Computed values

AM05 gives BiSb3I12 (R3) (remark: doubtful: it includes the strain energy of another functional's geometry) a mixing energy relative to BiI3 and SbI3 in the R-3 structure of 0.364 meV atom⁻¹.